gas-phase reaction BHBr2 → BBr2 + H by CCSD(T)//PBE0-D3(BJ) (remark: not checked against measurements) -> molar enthalpy of reaction at 298 K 432.2 kJ/mol
the gas-phase protolysis SiH2I2 + CH3OH → SiHI2OCH3 + H2 by CCSD(T)//ωB97X-D3(BJ) -> enthalpy change from reactants to products at 298 K -102.5 kJ/mol
gas-phase reaction CH3C(CH2)NH2 → CH3C(CH2)NH + H by RPBE//PBE0-D3(BJ) -> molar enthalpy of reaction at 298 K 344.4 kJ/mol
gas-phase reaction CH3CH2OH + Si(O)(OSiH3)3 → CH3CHOH + Si(OH)(OSiH3)3, second reactant: a molecular model of a non-bridging oxygen, which is an Si-O radical; surface modeled: silica by ωB97M-V//ωB97X-D3(BJ) (remark: not checked against measurements) -> enthalpy change from reactants to products at 298 K -115.4 kJ/mol, Gibbs free energy of reaction at 100 °C and 1 bar -116.8 kJ/mol, Gibbs free energy of reaction at 200 °C and 1 bar -117.9 kJ/mol, Gibbs free energy of reaction at 300 °C and 1 bar -119.1 kJ/mol, Gibbs free energy of reaction at 400 °C and 1 bar -120.6 kJ/mol
vapor-phase conversion of MoOCl4 and SiCl3 into MoOCl3 and SiCl4 by an abstraction mechanism by PBE0-D3(BJ)//ωB97X-D3(BJ) (remark: the same calculation in ωB97M-V missed its lab check on transition metals' reaction enthalpies) -> enthalpy change from reactants to products at 298 K -244.9 kJ/mol
the gas-phase reaction Ge(NMe2)4 + NH3 → Ge(NH2)(NMe2)3 + HNMe2 by CCSD(T)//PBE0-D3(BJ) (remark: not checked against measurements) -> reaction enthalpy change, ΔH_rxn (298 K) 6.1 kJ/mol
gas-phase reaction CoF2 → CoF + F by ωB97M-V//PBE0-D3(BJ) in PySCF (remark: spin-contaminated) -> molar enthalpy of reaction at 298 K 510.7 kJ/mol
gas-phase reaction Al(iPr-amd)Cl2 → AlCl2 + iPr-amd, iPr-amd: N,N'-diisopropylacetamidinate by rev-vdW-DF2//PBE0-D3(BJ) (remark: not checked against measurements) -> molar enthalpy of reaction at 298 K 487.9 kJ/mol
gas-phase protolysis RhCp(CO)2 + HCl → RhCl(CO)2 + CpH by ωB97M-V//ωB97X-D3(BJ) (remark: this method missed its lab check on transition metals' reaction enthalpies) -> enthalpy change from reactants to products at 298 K 98.1 kJ/mol, Gibbs free energy of reaction at 100 °C and 1 bar 84.7 kJ/mol, Gibbs free energy of reaction at 200 °C and 1 bar 81.1 kJ/mol, Gibbs free energy of reaction at 300 °C and 1 bar 77.6 kJ/mol, Gibbs free energy of reaction at 400 °C and 1 bar 74.3 kJ/mol
gas-phase reaction GeH3(NMe2) → GeH2 + HNMe2 by r2SCAN-D4//PBE0-D3(BJ) (remark: not checked against measurements) -> reaction enthalpy change, ΔH_rxn (298 K) 163.0 kJ/mol
addition reaction WOF4 + NH3 → W(NH2)(OH)F4 in the gas phase by r2SCAN-D4//ωB97X-D3(BJ) (remark: not checked against measurements) -> enthalpy change from reactants to products at 298 K -3.1 kJ/mol
gas-phase ligand exchange Nb((CH3)3CN)(N(CH3)2)3 + AlH3 → NbH((CH3)3CN)(N(CH3)2)2 + AlH2(N(CH3)2) by PW6B95-D3(BJ)//ωB97X-D3(BJ) (remark: not checked against measurements) -> enthalpy change from reactants to products at 298 K -9.6 kJ/mol